DFT results

## Fe7Si [I4/mmm]
HISS results
theoretical band-gap energy: 0.00 eV

## SnTe2 [P-3m1]
MS-PBEl results
near-Fermi-level density of states (DOS, window half-width ≈ 0.2 eV): 0.517 states/eV per atom
mean carrier speed at the Fermi energy: 9.549 10⁵ m/s

## L1₂-ordered Pt3Ag, Mo replacing Pt, 1-in-24 replacement
r2SCAN meta-GGA results
near-Fermi-level density of states (DOS, window half-width ≈ 0.4 eV): 0.745 states/eV per atom

## Mn2CoAl [F-43m], Sb replacing Al, 25% Sb doping
WC results
remark: doubtful: the moment doesn't fit the electron count, so bands are partly filled on this k-mesh
net spin magnetic moment per cell: 27.52 μ_B
max. atomic spin moment m_s: 3.050 μ_B

## TlInCl6 [C2]
HSE06+D3 results
average distance between In and its 6 nearest neighbours: 2.531 Å
average distance between Tl and its 6 nearest neighbours: 2.597 Å

## SnGe5Te6 [Pm], neutral Te vacancy (site 3 of 4), 24-atom cell, chemical potentials of the pure elements
HSE06 hybrid DFT results
remark: doubtful: it includes the strain energy of another functional's geometry
E_f: 1.98 eV

## Sr3Cu2Zn2As4 [P-3m1], Hg replacing Cu, 1-in-6 replacement
r2SCAN meta-GGA results
substitution energy E_sub: 1.09 eV

## Hf3ZrPt4Al2Bi2 [C2]
r2SCAN meta-GGA results
ΔH_f: -1.00 eV/atom

## Ti5FeN6 [C2/m], neutral N vacancy (site 2 of 2), 36-atom cell
r2SCAN meta-GGA results
remark: not the ground state
average displacement of first-nearest-neighbor atoms away from the defect site: 0.053 Å
greatest distance moved by any host atom: 0.139 Å

## PbSnPo2 [R-3m]
BEEF-vdW results
remark: doubtful: the gap is so narrow that the bands may be crossed or inverted
theoretical band-gap energy: 0.06 eV

## Al2NP [R3m], (11-20) facet, thickness t = 5.2 Å
MACE-MPA-0 (machine-learned potential) results
γ_surf: 0.83 J m⁻²

## Mg3La3PdIn2 [P-62m], (10-10) facet, thickness t = 13.2 Å
r2SCAN meta-GGA results
average nearest-neighbor distance ⟨d_NN⟩: 2.995 Å
distance between the top and bottom atomic planes of the slab: 11.74 Å
minimum atomic pair distance r_min: 2.912 Å

## CaFeCoC2 [I-4m2]
DFT (PBEsol) results
near-Fermi-level density of states (DOS, window half-width ≈ 0.4 eV): 0.419 states/eV per atom
Hill shear modulus: 84.49 GPa
E_VRH: 211.5 GPa
elastic stiffness coefficient c11: 356.9 GPa
elastic stiffness coefficient c12: 116.9 GPa
elastic stiffness coefficient c13: 57.86 GPa

## VNi2Zn [P4/mmm], (110) surface, 3.6 Å film
r2SCAN meta-GGA results
workfunction: 4.46 eV

## HgCd4S2Se3 [Cm]
r2SCAN meta-GGA results
V/N: 27.6 A^3/atom

## Sn4Sb3Te [Cmmm], neutral Sb vacancy (site 1 of 2), 32-atom cell, chemical potentials of the pure elements
HSE06 hybrid DFT results
remark: doubtful: it includes the strain energy of another functional's geometry
E_f: 0.81 eV